Relaxed structures from a DFT study of aniline adsorbed on hydroxylated MgO(111), with 13.1 bridging OH per nm²

They can include metastable forms and reference structures, such as a clean host or a free molecule. Learned potentials proposed many of the starting structures, and made any amorphous part.

A slab (C6H31Mg36NO48), relaxed in r2SCAN+rVV10 with the first 36 atoms held:
122
Lattice="10.2758 0 0 -5.1379 8.8991 0 0 0 30" pbc="T T F"
H 0.854 1.482 5
H 5.992 1.482 5
H 3.423 2.966 5
H 8.561 2.966 5
H 0.854 4.449 5
H 5.992 4.449 5
H -1.714 5.932 5
H 3.423 5.932 5
H 0.854 7.415 5
H 5.992 7.415 5
H -1.714 8.898 5
H 3.424 8.898 5
O 0.855 1.48 5.954
O 5.993 1.48 5.954
O 3.424 2.963 5.954
O 8.562 2.963 5.954
O 0.855 4.446 5.954
O 5.993 4.446 5.954
O -1.714 5.929 5.954
O 3.424 5.929 5.954
O 0.855 7.412 5.954
O 5.993 7.412 5.954
O -1.714 8.896 5.954
O 3.424 8.896 5.954
Mg 2.567 1.48 7.016
Mg 7.705 1.48 7.016
Mg -0.002 2.963 7.016
Mg 5.136 2.963 7.016
Mg 2.567 4.446 7.016
Mg 7.705 4.446 7.016
Mg -0.002 5.93 7.016
Mg 5.136 5.93 7.016
Mg -2.57 7.413 7.016
Mg 2.567 7.413 7.016
Mg -0.002 8.896 7.016
Mg 5.136 8.896 7.016
O 4.279 1.481 8.235
O 9.418 1.481 8.238
O 1.709 2.963 8.239
O 6.849 2.962 8.235
O -0.857 4.443 8.235
O 4.28 4.446 8.235
O 1.713 5.93 8.233
O 6.848 5.93 8.231
O -0.858 7.415 8.23
O 4.28 7.413 8.235
O -3.428 8.898 8.236
O 1.712 8.897 8.235
Mg 5.992 1.478 9.446
Mg 8.563 2.961 9.446
Mg 0.859 4.445 9.448
Mg 5.992 4.449 9.443
Mg -1.715 5.932 9.439
Mg 3.426 5.93 9.448
Mg 0.855 7.414 9.443
Mg 5.99 7.414 9.446
Mg -1.714 8.898 9.445
Mg 0.853 1.48 9.456
Mg 3.422 2.963 9.452
Mg 3.426 8.897 9.453
O 7.702 4.45 10.649
O -0.003 5.934 10.638
O -2.571 7.414 10.65
O 2.57 1.481 10.666
O 7.709 1.482 10.664
O -0.004 2.956 10.682
O 5.139 2.963 10.659
O 2.57 4.443 10.661
O 5.136 5.931 10.661
O 2.568 7.415 10.66
O 0 8.897 10.658
O 5.133 8.895 10.664
Mg 4.282 1.474 11.886
Mg 9.407 1.488 11.907
Mg 1.715 2.965 11.911
Mg 6.848 2.954 11.851
Mg 4.288 4.446 11.879
Mg -0.851 4.453 11.854
Mg -3.42 5.933 11.871
Mg 1.718 5.935 11.861
Mg -0.857 7.41 11.867
Mg 4.284 7.417 11.889
Mg -3.425 8.894 11.864
Mg 1.709 8.89 11.886
O 5.998 1.483 12.936
O 3.437 2.965 12.948
O 6.02 4.438 12.947
O 0.862 4.467 12.918
O -1.706 5.923 12.931
O 3.434 5.927 12.94
O -4.274 7.415 12.944
O 0.853 7.405 12.941
O -1.719 8.891 12.942
O 3.423 8.898 12.948
O 0.85 1.474 12.957
O -1.719 2.988 12.989
H 8.166 3.44 13.736
H 0.716 4.67 13.838
H 8.535 0.027 13.901
H 0.925 1.223 13.874
H 6.027 1.474 13.889
H 3.476 2.946 13.901
H 5.917 4.522 13.892
H -1.716 5.966 13.886
H 3.356 5.959 13.89
H -4.231 7.373 13.896
H 0.78 7.356 13.893
H -1.673 8.8 13.891
H -0.538 2.639 14.717
H 0.952 3.035 15.269
N -0.027 3.007 15.522
H 7.709 3.655 15.839
C -0.502 4.252 15.91
C -1.883 4.479 16.02
H 1.438 5.151 16.145
C 0.366 5.313 16.208
C -2.37 5.732 16.365
H 6.835 5.883 16.437
C -0.13 6.561 16.56
C -1.501 6.788 16.628
H 0.564 7.364 16.782
H -1.886 7.762 16.902

A slab (C6H31Mg36NO48), relaxed in r2SCAN+rVV10 with the first 36 atoms held:
122
Lattice="10.2758 0 0 -5.1379 8.8991 0 0 0 30" pbc="T T F"
H 0.854 1.482 5
H 5.992 1.482 5
H 3.423 2.966 5
H 8.561 2.966 5
H 0.854 4.449 5
H 5.992 4.449 5
H -1.714 5.932 5
H 3.423 5.932 5
H 0.854 7.415 5
H 5.992 7.415 5
H -1.714 8.898 5
H 3.424 8.898 5
O 0.855 1.48 5.954
O 5.993 1.48 5.954
O 3.424 2.963 5.954
O 8.562 2.963 5.954
O 0.855 4.446 5.954
O 5.993 4.446 5.954
O -1.714 5.929 5.954
O 3.424 5.929 5.954
O 0.855 7.412 5.954
O 5.993 7.412 5.954
O -1.714 8.896 5.954
O 3.424 8.896 5.954
Mg 2.567 1.48 7.016
Mg 7.705 1.48 7.016
Mg -0.002 2.963 7.016
Mg 5.136 2.963 7.016
Mg 2.567 4.446 7.016
Mg 7.705 4.446 7.016
Mg -0.002 5.93 7.016
Mg 5.136 5.93 7.016
Mg -2.57 7.413 7.016
Mg 2.567 7.413 7.016
Mg -0.002 8.896 7.016
Mg 5.136 8.896 7.016
O 4.281 1.48 8.233
O 9.416 1.48 8.231
O 1.711 2.964 8.232
O 6.849 2.965 8.238
O -0.859 4.449 8.237
O 4.282 4.447 8.234
O 1.709 5.931 8.237
O 6.85 5.928 8.239
O -0.857 7.412 8.238
O 4.279 7.412 8.233
O -3.427 8.896 8.23
O 1.71 8.895 8.234
Mg 0.856 1.48 9.434
Mg 5.992 1.48 9.449
Mg 3.427 2.966 9.443
Mg 8.561 2.967 9.449
Mg 3.424 5.929 9.449
Mg 5.993 7.413 9.444
Mg -1.715 8.896 9.445
Mg 3.42 8.894 9.442
Mg 0.852 4.449 9.45
Mg 5.993 4.446 9.452
Mg -1.713 5.928 9.456
Mg 0.855 7.412 9.452
O 2.567 1.481 10.647
O -0.002 2.963 10.647
O 5.136 8.897 10.646
O 7.701 1.475 10.654
O 5.136 2.964 10.663
O -2.563 4.443 10.683
O 2.574 4.449 10.652
O -0.003 5.926 10.68
O 5.138 5.932 10.661
O -2.574 7.419 10.656
O 2.568 7.413 10.663
O -0.004 8.896 10.661
Mg -0.854 1.483 11.837
Mg 1.712 2.961 11.844
Mg 1.707 0.006 11.871
Mg 4.276 1.481 11.877
Mg 6.847 2.959 11.891
Mg -0.856 4.444 11.921
Mg 4.278 4.446 11.886
Mg 1.716 5.928 11.892
Mg 6.843 5.933 11.876
Mg -0.859 7.419 11.877
Mg 4.282 7.419 11.874
Mg 1.712 8.897 11.883
O 8.57 0.017 12.939
O 0.846 1.495 12.926
O 5.987 1.476 12.944
O 3.412 2.962 12.94
O 0.87 4.443 12.934
O 5.991 4.449 12.942
O 3.43 5.939 12.944
O -4.281 7.422 12.944
O 0.854 7.415 12.944
O -1.722 8.896 12.946
O 8.553 2.957 12.961
O -1.728 5.947 12.961
H 8.704 2.557 13.815
H 1.01 4.17 13.837
H 3.369 0.09 13.895
H 0.862 1.457 13.881
H 5.968 1.491 13.897
H 3.338 2.919 13.891
H 5.988 4.444 13.896
H 3.442 5.917 13.897
H -1.892 6.242 13.853
H -4.323 7.489 13.895
H 0.871 7.465 13.896
H 3.504 8.892 13.89
H -1.621 4.335 14.867
H -0.301 5.245 15.132
N -0.891 4.533 15.546
H 8.369 2.117 15.925
C -0.178 3.398 15.899
H 1.723 4.398 16.034
C -0.829 2.164 16.052
C 1.206 3.447 16.125
C -0.112 1.02 16.37
C 1.913 2.297 16.448
H 9.638 0.077 16.478
C 1.267 1.07 16.558
H 2.983 2.362 16.613
H 1.822 0.174 16.808

A slab (C6H31Mg36NO48), relaxed in r2SCAN+rVV10 with the first 36 atoms held:
122
Lattice="10.2758 0 0 -5.1379 8.8991 0 0 0 30" pbc="T T F"
H 0.854 1.482 5
H 5.992 1.482 5
H 3.423 2.966 5
H 8.561 2.966 5
H 0.854 4.449 5
H 5.992 4.449 5
H -1.714 5.932 5
H 3.423 5.932 5
H 0.854 7.415 5
H 5.992 7.415 5
H -1.714 8.898 5
H 3.424 8.898 5
O 0.855 1.48 5.954
O 5.993 1.48 5.954
O 3.424 2.963 5.954
O 8.562 2.963 5.954
O 0.855 4.446 5.954
O 5.993 4.446 5.954
O -1.714 5.929 5.954
O 3.424 5.929 5.954
O 0.855 7.412 5.954
O 5.993 7.412 5.954
O -1.714 8.896 5.954
O 3.424 8.896 5.954
Mg 2.567 1.48 7.016
Mg 7.705 1.48 7.016
Mg -0.002 2.963 7.016
Mg 5.136 2.963 7.016
Mg 2.567 4.446 7.016
Mg 7.705 4.446 7.016
Mg -0.002 5.93 7.016
Mg 5.136 5.93 7.016
Mg -2.57 7.413 7.016
Mg 2.567 7.413 7.016
Mg -0.002 8.896 7.016
Mg 5.136 8.896 7.016
O -0.856 1.481 8.236
O 4.279 1.478 8.232
O 1.71 2.963 8.237
O 6.85 2.965 8.233
O -0.857 4.447 8.236
O 4.279 4.447 8.232
O 1.709 5.929 8.237
O 6.85 5.931 8.235
O -0.858 7.412 8.237
O 4.28 7.413 8.234
O -3.427 8.896 8.236
O 1.71 8.894 8.23
Mg 5.993 1.477 9.44
Mg 3.422 2.962 9.447
Mg 5.992 4.446 9.441
Mg -1.714 5.928 9.448
Mg 3.425 5.928 9.445
Mg 0.857 7.413 9.444
Mg 5.993 7.415 9.447
Mg -1.716 8.898 9.447
Mg 3.424 8.896 9.446
Mg 0.856 1.482 9.453
Mg -1.709 2.965 9.451
Mg 0.853 4.443 9.455
O 7.703 1.473 10.644
O 5.136 2.958 10.644
O 2.568 1.48 10.665
O 0 2.97 10.674
O 2.571 4.445 10.659
O -2.563 4.454 10.66
O -0.008 5.927 10.671
O 5.137 5.928 10.653
O -2.572 7.417 10.667
O 2.569 7.41 10.657
O 0.001 8.894 10.655
O 5.136 8.895 10.662
Mg 6.841 2.954 11.85
Mg 4.284 1.474 11.872
Mg 9.417 1.479 11.877
Mg 1.712 2.965 11.896
Mg 4.282 4.437 11.876
Mg -0.869 4.459 11.92
Mg 1.718 5.93 11.868
Mg 6.843 5.911 11.864
Mg -0.843 7.41 11.86
Mg 4.284 7.408 11.875
Mg -3.426 8.896 11.887
Mg 1.715 8.897 11.882
O 0.854 1.474 12.945
O 5.993 1.476 12.943
O 3.427 2.949 12.947
O 8.547 2.952 12.907
O 5.991 4.431 12.914
O 3.426 5.922 12.939
O 0.861 7.406 12.933
O 3.434 8.889 12.943
O 0.856 4.454 12.953
O -1.727 5.954 13.029
O -4.265 7.396 12.951
O -1.71 8.869 12.953
H -2.056 6.548 13.705
H 8.382 2.875 13.843
H 8.485 0.045 13.892
H 3.51 0.14 13.888
H 0.867 1.473 13.899
H 6.019 1.559 13.896
H 3.55 2.987 13.893
H 6.057 4.386 13.866
H 1.037 4.605 13.877
H 3.463 5.937 13.892
H 0.81 7.423 13.885
H 5.855 7.439 13.891
H -1.183 4.999 14.741
H -0.344 3.693 15.287
N -1.052 4.37 15.539
H 6.887 5.566 15.803
C 8.043 3.761 15.938
C 6.857 4.505 16.029
H 8.903 1.807 16.203
C 7.992 2.396 16.259
C 5.666 3.896 16.391
H 4.761 4.492 16.448
C 6.796 1.796 16.627
C 5.619 2.535 16.685
H 6.784 0.738 16.866
H 4.687 2.065 16.974

A slab (C6H31Mg36NO48), relaxed in r2SCAN+rVV10 with the first 36 atoms held:
122
Lattice="10.2758 0 0 -5.1379 8.8991 0 0 0 30" pbc="T T F"
H 0.854 1.482 5
H 5.992 1.482 5
H 3.423 2.966 5
H 8.561 2.966 5
H 0.854 4.449 5
H 5.992 4.449 5
H -1.714 5.932 5
H 3.423 5.932 5
H 0.854 7.415 5
H 5.992 7.415 5
H -1.714 8.898 5
H 3.424 8.898 5
O 0.855 1.48 5.954
O 5.993 1.48 5.954
O 3.424 2.963 5.954
O 8.562 2.963 5.954
O 0.855 4.446 5.954
O 5.993 4.446 5.954
O -1.714 5.929 5.954
O 3.424 5.929 5.954
O 0.855 7.412 5.954
O 5.993 7.412 5.954
O -1.714 8.896 5.954
O 3.424 8.896 5.954
Mg 2.567 1.48 7.016
Mg 7.705 1.48 7.016
Mg -0.002 2.963 7.016
Mg 5.136 2.963 7.016
Mg 2.567 4.446 7.016
Mg 7.705 4.446 7.016
Mg -0.002 5.93 7.016
Mg 5.136 5.93 7.016
Mg -2.57 7.413 7.016
Mg 2.567 7.413 7.016
Mg -0.002 8.896 7.016
Mg 5.136 8.896 7.016
O 4.28 1.481 8.231
O 9.418 1.481 8.235
O 1.71 2.965 8.236
O 6.849 2.963 8.235
O -0.857 4.448 8.239
O 4.28 4.447 8.235
O 1.71 5.93 8.238
O 6.848 5.928 8.234
O -0.856 7.41 8.235
O 4.279 7.413 8.235
O -3.428 8.897 8.23
O 1.712 8.896 8.234
Mg 0.853 1.48 9.445
Mg 5.992 1.482 9.443
Mg 3.425 2.966 9.446
Mg 5.991 4.445 9.448
Mg -1.715 5.925 9.448
Mg 0.857 7.411 9.445
Mg 5.992 7.413 9.443
Mg -1.716 8.898 9.438
Mg 3.427 8.896 9.446
Mg 8.563 2.964 9.453
Mg 0.855 4.448 9.456
Mg 3.423 5.928 9.452
O 5.135 0.002 10.648
O 2.567 1.481 10.649
O -2.572 7.416 10.639
O 7.705 1.478 10.658
O -0.003 2.962 10.666
O 5.136 2.964 10.661
O 2.571 4.449 10.663
O 7.708 4.443 10.662
O 0.006 5.927 10.681
O 5.135 5.931 10.66
O 2.565 7.41 10.664
O 5.136 8.895 10.658
Mg -0.853 1.476 11.887
Mg 4.275 1.477 11.87
Mg 1.713 2.961 11.863
Mg 6.846 2.957 11.88
Mg -0.86 4.444 11.912
Mg 4.276 4.446 11.89
Mg 1.71 5.944 11.906
Mg 6.843 5.927 11.864
Mg -0.865 7.41 11.851
Mg 4.287 7.412 11.886
Mg -3.423 8.894 11.867
Mg 1.721 8.893 11.851
O 0.864 1.482 12.942
O 5.988 1.454 12.946
O 3.418 2.957 12.944
O 8.556 2.953 12.948
O 5.99 4.437 12.94
O -1.732 5.935 12.921
O 3.423 5.932 12.948
O -4.274 7.411 12.941
O -1.709 8.885 12.932
O 3.421 8.893 12.935
O 0.864 4.447 12.956
O 0.839 7.433 12.984
H 0.612 7.993 13.726
H -1.829 6.172 13.84
H 3.389 0.025 13.886
H 0.914 1.401 13.892
H 5.958 1.573 13.892
H 3.434 2.895 13.896
H 8.549 2.913 13.901
H 1.045 4.251 13.872
H 6.004 4.513 13.891
H 3.416 5.966 13.901
H -4.198 7.451 13.893
H 3.403 8.862 13.888
H 0.616 6.239 14.713
H -0.496 5.172 15.268
N 0.037 5.995 15.519
H 0.798 8.505 15.821
C -0.781 7.048 15.903
C -0.26 8.348 16.005
H -2.553 5.853 16.149
C -2.137 6.855 16.204
C 4.058 0.515 16.345
H 4.483 1.511 16.412
C 2.705 0.319 16.61
C -2.948 7.927 16.551
H -3.994 7.75 16.775
H 2.07 1.153 16.881
